Simulation summary

compound	space group	case	functional	remark	result
diamond-cubic Ge	Fd-3m	Ga on Ge's site next to Si on Ge's site, at the measured lattice, charge -1, C3v symmetry, local vibrational mode: the highest of 2, mainly a stretch of Ga-Si	DFT-PBEsol	-	harmonic frequency calculated in the 64-atom host supercell with one k-point 385 cm^-1
orthorhombic Cu3Al	Pmmn	vacancy–C defect pair (V(Cu)–C(i)), Cu vacancy at the 4e site, setting with a < b	RPBE + defect scattering theory	not checked against measurements	direction-averaged residual resistivity per atomic percent in the dilute limit 12.1 μΩ cm per at.%
amorphous HfO2 with 6.7 OH per nm²	-	band of the Hf-O stretch of O bonded to Hf and Mo (mixed with the Mo-O stretch of OH bonded to Hf and Mo; Hf-O stretch of OH bonded to Hf and Mo; the higher in wavenumber of 2 such; one mode per cell) at the reacting site after the step O-H* + MoO2Cl2 → O-MoO2Cl* + HCl, 1.2 nm² cell	DFT-PBEsol	one small patch, and a learned potential made the glass; the product may have lower forms	average interatomic distance in the bonds that stretch 2.142 Å
reduction [WOF5(OH)]²⁻ + e⁻ = [WOF5(OH)]³⁻ in aqueous solution	-	-	ωB97M-V/C-PCM//B3LYP-D4 with no outer waters and a literature proton hydration energy	the same calculation in ωB97M-V/SMD missed its lab check	standard half-cell reduction potential versus SHE -2.10 V
amorphous HfO2 film on a monolayer of MoS2	-	O atom (bonded to 2 Hf at 1.96 to 1.98 Å with an angle of 136°; 3.1 Å from the defect's centre; 2.1 Å into the amorphous HfO2 from the interface) at an O dangling bond (backed by three Hf) (charge -1; 2.0 Å into the amorphous HfO2 from the interface) in a stack	r2SCAN ΔSCF on HSE06+D3(BJ) geometries	atoms' shifts narrowly missed their lab check; one small model of the interface	ΔEB(O 1s) referenced to the average line position inside the a-HfO2 layer without the defect -1.07 eV
monoclinic ordered Sc0.125Al0.875N	Cm	interstitial Pt (Pt(i)), alloy with an ordered atomic arrangement	DFT-HSE06	a lower state may be missing; not converged with the cell's size; spin-orbit coupling matters here, and is left out; less sure for a partly filled d or f shell; the host's gap may be too narrow; this method missed its lab check	trap level Et − Ev (1+/0) 1.38 eV; trap depth Ec − Et (1+/0) 3.97 eV; trap level Et − Ev (0/2-) 5.03 eV; trap depth Ec − Et (0/2-) 0.32 eV
amorphous In-Ga oxide (In:Ga = 2:1)	-	O atom (bonded to 1 In and 2 Ga; to 2 In and 2 Ga without the defect; 3.88 Å from the defect) at an O vacancy (charge 0; the missing O was bonded to 1 In and 2 Ga; nearest metals In at 1.5 Å, Ga at 1.9 Å, In at 3.2 Å, Ga at 3.2 Å and Ga at 3.4 Å)	DFT-r2SCAN	not checked against measurements; a learned potential made the glass; includes a lasting rearrangement of the glass; with the core hole its sign may differ	initial-state chemical shift of the O 1s binding energy from its mean in the defect-free film 0.43 eV; initial-state chemical shift of the O 1s XPS binding energy from the same atom's defect-free value -0.44 eV
N2 on the 2×1 reconstructed Si(100) surface terminated by one F per dimer atom	-	molecular adsorption, coverage 0.85 nm⁻²	r2SCAN+rVV10	-	E_def(surface) 0.01 eV; E_def(adsorbate) 0.00 eV; adsorbate-surface interaction energy relative to the deformed fragments -0.19 eV; E_ads,nl (nonlocal dispersion part of the adsorption energy) -0.11 eV; change in zero-point energy upon adsorption 0.03 eV; top harmonic vibrational wavenumber of the adsorbate 2431 cm^-1